{"compound": "YSiTe3", "space_group": "R-3", "method": "r2SCAN+D4", "shear modulus [GPa]": 14, "Young's modulus [GPa]": 34}
{"compound": "CaMnGeO4", "space_group": "P21/c", "method": "r2SCAN+U", "shear modulus [GPa]": 39, "Young's modulus [GPa]": 105}
{"compound": "orthorhombic Mo2Ca3O7", "space_group": "#36", "method": "DFT-r2SCAN", "shear modulus [GPa]": 67, "Young's modulus [GPa]": 177}
{"compound": "Zr32N43", "space_group": "P-1", "method": "DFT-r2SCAN", "shear modulus [GPa]": 104, "Young's modulus [GPa]": 262}
{"compound": "Rb4Sn2Te7", "space_group": "C2/c", "method": "r2SCAN+rVV10", "shear modulus [GPa]": 6, "Young's modulus [GPa]": 17}
{"compound": "hexagonal tantalum dioxide fluoride (TaO2F)", "space_group": "#191", "method": "DFT-r2SCAN", "shear modulus [GPa]": 40, "Young's modulus [GPa]": 104}
{"compound": "cubic Mo2Ga3Y3O12", "space_group": "#230", "method": "DFT-r2SCAN", "shear modulus [GPa]": 66, "Young's modulus [GPa]": 176}
{"compound": "tetragonal Ba4AsSe3", "space_group": "#139", "method": "r2SCAN+rVV10", "shear modulus [GPa]": 20, "Young's modulus [GPa]": 52}
{"compound": "GdPSe", "space_group": "Pnma", "method": "DFT-r2SCAN", "shear modulus [GPa]": 52, "Young's modulus [GPa]": 127}
{"compound": "monoclinic Al11Rb3O18", "space_group": "#12", "method": "r2SCAN+rVV10", "shear modulus [GPa]": 45, "Young's modulus [GPa]": 118}
{"compound": "Nb2Se3", "space_group": "P21/m", "method": "DFT-r2SCAN", "shear modulus [GPa]": 44, "Young's modulus [GPa]": 109}
{"compound": "triclinic Nd(NH2SO3)3·2H2O", "space_group": "#2", "method": "r2SCAN+D4", "shear modulus [GPa]": 16, "Young's modulus [GPa]": 40}